First-principles data

r²SCAN gives ordered In₀.₈Ga₀.₂N(100) surface (No. 44) (t_film = 5.2 Å) an electron affinity of 4.51 eV. GGA-PBEsol gives BaCuBSe₃(100) surface (No. 12) (t_film = 15.4 Å) (remark: doubtful: the cells may differ in a second way, such as a distortion that only some of them made, so their differences needn't come from the stated change) an electron affinity of 3.38 eV. BEEF-vdW gives InAl₂B₂As₅(010) surface (No. 8) (t_film = 3.8 Å) an electron affinity of 4.16 eV. GGA-PBEsol predicts that high-pressure uranium trioxide(100) surface (t_film = 10.4 Å) has an electron affinity of 5.32 eV. DFT-LDA gives the (100) surface of In3Ga2P5 (I-4m2) (6.0 Å film) an electron affinity of 4.97 eV. r2SCAN+D3(BJ)-ATM predicts that a sheet of InSbS3 (C2/m) (2 layers) has an electron affinity of 4.57 eV. r²SCAN predicts that BaAsF(010) surface (No. 12) (t_film = 8.9 Å) has an electron affinity of 2.07 eV. GGA-PBEsol predicts that BeHg₃S₄(100) surface (No. 121) (t_film = 11.2 Å) has an electron affinity of 5.48 eV. HISS predicts that ordered SrS₀.₂Se₀.₈(100) surface (No. 139) (t_film = 4.4 Å) has an electron affinity of 1.90 eV. DFT-LDA predicts that the (0001) surface of MgNiO3 (R-3) (4.5 Å film) has an electron affinity of 3.23 eV. HSE gives a Sn-for-Al substitution (SnAl) in a sheet of aluminum chloride (1 of 8 replaced) an electron affinity of 5.20 eV. DFT-LDA gives MnBiS₂Br(100) surface (No. 12) (t_film = 18.7 Å) (remark: not the ground state) an electron affinity of 4.12 eV.